{"formula": "Ta6Ni16Si7", "sg": "Fm-3m", "xc": "r2SCAN", "remark": "metallic, and in good metals electrons carry most of the heat", "ratio of bulk to shear moduli (K/G)": 1.90, "longitudinal speed of sound [km/s]": 6.31, "transverse sound velocity [km/s]": 3.51, "average sound velocity [km/s]": 3.90, "Debye temperature [K]": 509, "theoretical minimum κ_L [W m⁻¹ K⁻¹]": 1.4}
{"formula": "Mn3PdPt12", "sg": "P4/mmm", "xc": "r2SCAN", "remark": "metallic, and in good metals electrons carry most of the heat", "ratio of bulk to shear moduli (K/G)": 2.69, "longitudinal speed of sound [km/s]": 4.38, "transverse sound velocity [km/s]": 2.18, "average sound velocity [km/s]": 2.45, "Debye temperature [K]": 296, "theoretical minimum κ_L [W m⁻¹ K⁻¹]": 0.80}
{"formula": "ZnScInTe3", "sg": "Pnma", "xc": "r2SCAN + spin-orbit coupling", "valence-band spin splitting Δ_v [meV]": 0.00, "k-linear spin-splitting coefficient of the valence band [eV Å]": 0.00, "spin splitting Δ_CB [meV]": 0.00, "linear spin-splitting coefficient of the conduction band [eV Å]": 0.00}
{"formula": "LaRuSi2", "sg": "P21/m", "xc": "r2SCAN", "second-order elastic constant C46 [GPa]": -5.1}
{"formula": "indium fluoride", "sg": "R-3c", "xc": "GW (G0W0@r2SCAN)", "theoretical E_g (direct) [eV]": 8.59, "quasiparticle weight at the valence band maximum": 0.80, "spectral weight of the quasiparticle peak at the CBM": 0.87, "theoretical E_g (with SOC) [eV]": 8.56, "theoretical SOC-corrected minimum direct gap [eV]": 8.58, "lab value": "band gap = 8.2 eV"}
{"formula": "Ba2In5P5", "sg": "Pnma", "xc": "r2SCAN+rVV10", "slope of E_g versus pressure [meV/GPa]": -6.2, "theoretical band-gap deformation potential dE_g/d ln V [eV]": 0.33, "theoretical dE_g^dir/d ln V [eV]": 0.33, "B [GPa]": 52.6}
{"formula": "dinickel germanide", "sg": "P63/mmc", "xc": "r2SCAN", "plasma energy [eV]": 5.26, "RMS Fermi velocity [×10⁵ m/s]": 4.47, "ρ_0λ product [×10⁻¹⁶ Ω m²]": 8.53, "smallest principal plasma frequency [eV]": 4.18, "largest principal value of ω_p [eV]": 5.72, "resistivity × MFP along the best axis [×10⁻¹⁶ Ω m²]": 7.48}
{"formula": "Cs2HgF4", "sg": "I4/mmm", "xc": "r2SCAN", "E(VB) − E(VB−1) [eV]": 0.09}
{"formula": "CuAgZn", "sg": "Imm2", "xc": "r2SCAN", "average Bader charge of Cu [e]": -0.05, "average Bader charge of Ag [e]": -0.20, "average Bader charge of Zn [e]": 0.25}
{"formula": "Hf2Co2Al", "sg": "Immm", "xc": "r2SCAN", "Hf 5d PDOS per atom integrated over occupied states": 3.1, "hafnium 5d band centre (filled states only, Fermi level at zero) [eV]": -2.47, "Co 3d PDOS per atom integrated over occupied states": 7.9, "cobalt 3d band centre (filled states only, Fermi level at zero) [eV]": -1.92, "Al 3p PDOS per atom integrated over occupied states": 2.4, "aluminum 3p band centre (filled states only, Fermi level at zero) [eV]": -3.31}
{"formula": "antifluorite potassium selenide", "sg": "Fm-3m", "xc": "r2SCAN+rVV10", "density-of-states mass of conduction electrons [m0]": 0.34, "300 K effective density of conduction-band states N_C [cm⁻³]": 4.9e+18, "CB1–CB2 separation [eV]": 3.17, "hole effective mass m_p* [m0]": 18, "valence-band density-of-states effective mass [m0]": 39, "VB effective density of states at room temperature [cm⁻³]": 6.2e+21}
{"formula": "TiSn(PO4)2", "sg": "P21/m", "xc": "r2SCAN", "m_h* (∥ b) [m0]": 2.3, "effective hole mass along a direction 3° from the a axis [m0]": 4.7, "m_h at 3° to the (001) plane normal [m0]": 16}